First-principles data

- cadmium copper zinc oxide (CdCu2ZnO4) (P-42m, #111): DFT-r2SCAN bulk elastic modulus 127 GPa
- potassium sodium hafnium telluride (K2Na2HfTe4) (C222, #21): MS0 average volume per atom 41.9 Å3/atom
- Cs2SeI4 (I4/mmm, #139), (001) in-plane biaxial strain of -1.2%: DFT-PBEsol average volume per atom 48.7 Å3/atom
- Ca4SeTe3 (Cmmm, #65): TPSSh calculated direct band gap 2.196 eV
- Cd5HgSe4Te2 (P3m1, #156): DFT-PBEsol average volume per atom 30.2 Å3/atom
- scandium sesquiselenide (Sc2Se3) (C2/c, #15), fixed Sc2S3 cell: DFT-PBEsol N(E) within ~0.2 eV of EF 0.051 states/eV per atom
- intermetallic MgSn5 (P-62m, #189), ε_[0001] = +2.25%, uniaxial: DFT-HSE06 uniaxial stress (tension positive) 1.292 GPa
- HgZn3S3Se (R3m): PET-OMat-S+D3(BJ) (machine-learned potential) formation energy from the elements -0.64 eV/atom
- Sc2ZnGeO6 (R-3): DFT (LDA) average volume per atom 10.5 Å3/atom
- intermetallic Au5Ag (P-6m2, #187): mBEEF average volume per atom 17.0 Å3/atom
- RbCsZn2As2 (P-3m1): DFT-r2SCAN unit-cell parameter a 4.240 Å, lattice constant c 11.39 Å, volumetric mass density 4.672 g/cm³, average nearest-neighbor distance ⟨dNN⟩ 2.883 Å
- beta-indium monochloride: MS2 calculated direct band gap 1.594 eV